Calculated properties

formula, case, theory, remark, result
aqueous oxidation of the Si-Si bond of Si(OSiH3)2(SiH3)-SiH3 (a cluster model of silicon under its native oxide) by HO2⁻, "microsolvated by 3 additional H2O, c(etchant) = 1 mol/L, oxidation in multiple steps", ωB97M-V/C-PCM//B3LYP-D4, this method missed its lab check, "Gibbs energy of the reactant complex relative to the separated reactants (25 °C) 18.3 kJ/mol; Gibbs energy of the intermediate relative to the separated reactants (adduct, 25 °C) -19.0 kJ/mol; Gibbs energy of the second transition state relative to the separated reactants (Si-O forms, Si-Si breaks and O-O breaks, 25 °C) 9.7 kJ/mol; Gibbs energy of the product complex relative to the separated reactants (25 °C) -561.5 kJ/mol"
"cleavage of the Si–O bond in Si(CH3)2(OH)-OSiH3, a molecular model of low-k organosilicate glass, by the OH⁻ ion in water", "3 additional explicit water molecules, 1 M etchant, associative mechanism", ωB97M-V/SMD//B3LYP-D4, this method missed its lab check, "Gibbs energy of the reactant complex relative to the separated reactants (25 °C) -3.2 kJ/mol; Gibbs energy of the first transition state relative to the separated reactants (Si-O forms, 25 °C) 58.1 kJ/mol; Gibbs energy of the intermediate relative to the separated reactants (adduct, 25 °C) 46.5 kJ/mol; Gibbs energy of the second transition state relative to the separated reactants (Si-O breaks, 25 °C) 53.0 kJ/mol; Gibbs energy of the product complex relative to the separated reactants (25 °C) -2.4 kJ/mol"